{"compound": "La5AgTe8", "space_group": "I-4", "system": "Ag_Te (q = 0) (site 1 of 2), 28 atoms per supercell, pure elements as reference", "method": "DFT (PBEsol)", "formation enthalpy [eV]": 2.40}
{"compound": "Sc2SiTe(10-10)", "space_group": "R-3m", "system": "thickness t = 3.4 Å", "method": "DFT (r2SCAN)", "mean nearest-neighbour (NN) spacing [Å]": 2.660, "height difference between the highest and lowest nuclei in the film [Å]": 5.387, "shortest interatomic distance [Å]": 2.489}
{"compound": "SrCuBiS3(001)", "space_group": "P21/m", "system": "thickness t = 8.4 Å", "method": "PBEsol+D3(BJ)", "E_vac − E_CBM [eV]": 3.16}
{"compound": "NdPtIn", "space_group": "P-62m", "method": "SOGGA", "net magnetization [μ_B/atom]": 1.16}
{"compound": "Cu3Au-type TiIr3", "system": "As_Ir, substituted fraction x = 1/24", "method": "r²SCAN+SOC", "DOS within ~0.4 eV of EF [states/eV per atom]": 0.574}
{"compound": "ordered Ga0.8Al0.2P0.2Sb0.8", "space_group": "R3m", "method": "r²SCAN+SOC", "DOS within ~0.2 eV of EF [states/eV per atom]": 0.020}
{"compound": "chalcopyrite MgSiAs2", "system": "In_Si, substituted fraction x = 1/16", "method": "DFT (r2SCAN)", "substitutional energy [eV]": 0.76}
{"compound": "MgTaOs2", "space_group": "P4/mmm", "method": "DFT (r2SCAN)", "mean atomic volume [Å^3/atom]": 15.5}
{"compound": "TiSi2", "space_group": "P3212", "system": "Pd substituting for Si, 1 in 18", "method": "r²SCAN+D3(BJ)-ATM+SOC", "DOS within ~0.4 eV of EF [states/eV per atom]": 0.472}
{"compound": "CsRbH2BrCl3", "space_group": "C2", "method": "PET-OMat-S (machine-learned potential)", "mean atomic volume [Å^3/atom]": 31.4}
{"compound": "ordered In0.5Al0.5Bi", "space_group": "I-42d", "system": "Zn_In, substituted fraction x = 1/8", "method": "hybrid DFT (HSE06)", "remark": "doubtful: it includes the strain energy of another functional's geometry", "substitutional energy [eV]": 0.59}
{"compound": "La6IrRhO14", "space_group": "C2/m", "method": "DFT (LDA)", "calculated Eg [eV]": 0.00}
{"compound": "La8P4SeS2", "space_group": "C2/m", "method": "r²SCAN+D4", "mean atomic volume [Å^3/atom]": 28.6}
{"compound": "Ti6MoCu(100)", "space_group": "I4/mmm", "system": "thickness t = 4.3 Å", "method": "SOGGA", "DOS within ~0.2 eV of EF [states/eV per atom]": 1.405}
{"compound": "SnMoSe4", "system": "Te substituting for Se (next to 2 Mo and 1 Sn) in a sheet, 1 in 24", "method": "hybrid DFT (HSE06)", "calculated ε(lowest unoccupied) − ε(highest occupied) [eV]": 0.000}
{"compound": "ordered BiSbSe0.5Te2.5", "space_group": "Imm2", "method": "r²SCAN+rVV10", "DOS within ~0.4 eV of EF [states/eV per atom]": 0.541}